At the r2SCAN+rVV10 level, one Ne atom in La2Si2O7 glass (at one cell's bottleneck, in a ring of 4 La and 4 O atoms, centred 1.61 Å from the nearest atom of the undisturbed glass, closest contact Ne to O 2.23 Å, at the transition state) (remark: a learned potential made the glass; bonds of the glass change) shows a Bader topological charge of Ne of -0.04 e, a maximum atomic displacement of the glass of 0.82 Å and a strain energy of the glass network of 0.71 eV.
At the r2SCAN+rVV10 level, one Ne atom in Zr2Al2O7 glass (at one cell's bottleneck, in a ring of 2 Al, 3 Zr and 5 O atoms, centred 1.5 Å from the nearest atom of the undisturbed glass, closest contact Ne to O 2.22 Å, at the transition state) (remark: a learned potential made the glass; bonds of the glass change) shows a Bader topological charge of Ne of -0.08 e, a maximum atomic displacement of the glass of 1.04 Å, a strain energy of the glass network of 1.94 eV and a locked-in strain energy following removal of the guest species of 0.06 eV.